Computed values

r2SCAN + SOC + Boltzmann transport with a constant relaxation time predicts that InPtSr [Pnma, No. 62] (r2SCAN-relaxed structure, b < a < c) (remark: the same calculation in r2SCAN missed its lab check on Hall coefficients for a constant mean free path; so anisotropic that a polycrystal's value can lie far from the mean) has an ordinary weak-field Hall coefficient at 295 K (negative if electron-like) (field along a) of 5.88 ×10⁻¹⁰ m³/C, an ordinary weak-field Hall coefficient at 295 K (negative if electron-like) (field along b) of -2.52 ×10⁻¹⁰ m³/C, an ordinary weak-field Hall coefficient at 295 K (negative if electron-like) (field along c) of 3.27 ×10⁻¹⁰ m³/C and an ordinary weak-field Hall coefficient at 295 K (negative if electron-like) (averaged over directions) of 2.21 ×10⁻¹⁰ m³/C.
r2SCAN-D4//ωB97X-D3(BJ) gives the gas-phase dissociation SnCl2(OMe2) → SnCl2 + Me2O (remark: not checked against measurements) a bond dissociation energy at 0 K of 0.74 eV.
scalar-relativistic r2SCAN gives an isolated system of one neutral potassium atom and one neutral chromium atom (lowest electronic state found, relative to the separated-atom limit) (remark: not checked against measurements) an interaction energy (0.2 Å apart) of 8741.1 eV, an interaction energy (0.25 Å apart) of 5497.2 eV, an interaction energy (0.3 Å apart) of 3603.0 eV, an interaction energy (0.35 Å apart) of 2440.8 eV, an interaction energy (0.4 Å apart) of 1700.2 eV and an interaction energy (0.45 Å apart) of 1223.4 eV.
CCSD(T)//PBE0-D3(BJ) predicts that the gas-phase reaction SnMe(NMe2)3 + NH3 → Sn(NH2)(NMe2)3 + CH4 (remark: not checked against measurements) has a reaction enthalpy at 298 K of -20.4 kJ/mol.
r2SCAN+rVV10 predicts that WCl5 on β-Si3N4(0001) with surface coverages of 6.0 NH2/nm² and 6.0 NH/nm² (molecular adsorption, coverage 0.67 nm⁻²) has a deformation energy of the surface of 0.51 eV, a deformation energy of the adsorbate of 0.70 eV, an interaction energy of the deformed adsorbate and surface of -2.80 eV, a nonlocal dispersion term of the adsorption energy of -0.50 eV, a zero-point energy change on adsorption of 0.02 eV and a highest harmonic wavenumber of the adsorbate of 388 cm-1.
r2SCAN+rVV10 predicts that HfCp(NMe2)3 adsorbed on chlorinated monoclinic HfO2(-111), with 2.3 terminal Cl and 6.9 bridging Cl per nm² (molecular adsorption, coverage 0.76 nm⁻²) has a shortest nonbonded distance from adsorbate H to surface Cl of 2.72 Å, a largest change in Hf-C bond length on adsorption of -0.046 Å and a largest change in Hf-N bond length on adsorption of 0.025 Å.
DFT (r2SCAN) predicts that an O atom (bonded to 4 Zn; 2.98 Å from the defect) at an O vacancy (charge 0; the missing O was bonded to 1 Ga and 3 Zn; nearest metals Zn at 1.5 Å, Ga at 1.7 Å, Zn at 2.0 Å, Zn at 3.1 Å and Zn at 3.2 Å) in amorphous Ga-Zn oxide (Ga:Zn = 1:2) (remark: such values missed their lab check; a learned potential made the glass) has a quadrupole coupling C_Q of ¹⁷O of 2.59 MHz and a field-gradient asymmetry η of 0.39.
transition-state theory on optB88-vdW//r2SCAN+rVV10 gives the reaction [C4H10O3P]* + Mo(CO)6 → [C4H10O3P]Mo(CO)5* + CO at a full inhibitor layer of butylphosphonic acid (bound by BuPO3H2 + OH* → PC4H10O3* + H2O; 5.4 per nm²), less one molecule per cell, on OH-terminated amorphous Al2O3 (7.2 OH nm⁻²) (1.11 nm² supercell, gas pressure 10 Pa) (remark: not checked against measurements; no saddle was found; one patch of a glass that a learned potential made; the products lie above the transition state; the reference layer relaxed to a lower form; the slab has a lower form; with estimated vibrations) a log10 of the net rate per site in s⁻¹, ignoring competing reactions (150 °C) of -13.9, a log10 of the net rate per site in s⁻¹, ignoring competing reactions (250 °C) of -11.2 and a log10 of the net rate per site in s⁻¹, ignoring competing reactions (350 °C) of -9.4.
DFT (r2SCAN) predicts that an unsupported (0001) film with a thickness of 1.07 nm, made of Ru [P6_3/mmc, No. 194] (5 atomic planes, ordered array of 7.9 Cl adatoms per nm² on the upper surface, at 300 K, current flow in the [11-20] direction) (remark: not checked against measurements; the adsorbed atoms are so close that they probably repel and overlap) has a ballistic conductance per width (Fermi level shifted by -0.2 eV) of 17.4 G₀/nm, a ballistic conductance per width (Fermi level shifted by -0.1 eV) of 18.1 G₀/nm, a ballistic conductance per width (Fermi level shifted by +0.1 eV) of 19.0 G₀/nm and a ballistic conductance per width (Fermi level shifted by +0.2 eV) of 19.5 G₀/nm.
r2SCAN+rVV10//rev-vdW-DF2 predicts that CH3 adsorbed on Al/Ir-terminated IrAl(110) (remark: the same calculation in rev-vdW-DF2 missed its lab check) has an adsorption energy (negative if bound) of -1.93 eV and a formation energy (against CH4(g) and H2(g)) of 0.42 eV.
r2SCAN+rVV10 gives anatase TiO2:Al,P (1 Al and 1 P at Ti sites, 16-formula-unit cell) (most stable of the configurations tested, unstressed, P1 space group, axes in the ideal anatase setting with a ≤ b) (remark: not checked against measurements; includes local shifts around the defects) a mean polar displacement of Ti along a of 0.007 Å, a mean polar displacement of Ti along b of 0.006 Å and a mean polar displacement of Ti along c of 0.006 Å.
r2SCAN-D4/SMD//B3LYP-D4 gives the aqueous cleavage of the Sb-O bond of Sb(OH)2-OSb(OH)2 (a cluster model of the native oxide of a III-V compound of Sb) by OH⁻ (1 M etchant, 3 more waters treated explicitly, associative channel, distinct from the lowest-lying path found) (remark: this method missed its lab check) a Gibbs energy barrier at 25 °C (largest rise from the reactants or any minimum reached first) of 23.2 kJ/mol.
PBEsol ΔSCF on r2SCAN geometries predicts that an O atom (bonded to 3 Al at 1.76 to 1.84 Å; 5.3 Å into the amorphous Al2O3 from the electrode's outer plane) in a stack of amorphous Al2O3 sandwiched between W(110) electrodes with 6.2 additional O atoms/nm² (remark: atoms' shifts narrowly missed their lab check; one small model of the interface; the stack has a lower, rebuilt form; the shift's zero is unsure by a few tenths of an eV) has a core-level O 1s binding-energy shift (relative to the mean line 3 to 5.5 Å from the metal in the amorphous Al2O3) of 0.23 eV, an initial-state part of the O 1s shift (relative to the mean line 3 to 5.5 Å from the metal in the amorphous Al2O3) of -0.02 eV and a final-state (screening) part of the O 1s shift (relative to the mean line 3 to 5.5 Å from the metal in the amorphous Al2O3) of 0.25 eV.
a collision-limit estimate on CCSD(T)//PBE0-D3(BJ) with Lindemann falloff predicts that the gas-phase reaction CH3N(CH3)CH2C(CH3)O → CH3C(CH2)O + N(CH3)2 (remark: not checked against measurements) has a log10 of an upper bound on the rate constant in s⁻¹ (300 °C, in 100 Pa of N2) of -7.5.
PBEsol + defect scattering theory gives interstitial Ru in Ru2Si [Pnma] (having pushed one Si off its site) (remark: not checked against measurements; less reliable, as a host atom has left its site; may depend on the cell's size) a residual resistivity in the dilute limit (averaged over directions) of 110 μΩ cm per at.%.
DFT (PBEsol) predicts that antipolar orthorhombic (Pbca) Hf0.5Zr0.5O2 with Y on 12.5% of the cation sites and compensating vacancies on 3.12% of the O sites (stress-free, one quasi-random Hf14Zr14Y4O62 cell) has a shortest edge of the pseudocubic cell of 5.056 Å, a middle edge of the pseudocubic cell of 5.118 Å and a longest edge of the pseudocubic cell of 5.248 Å.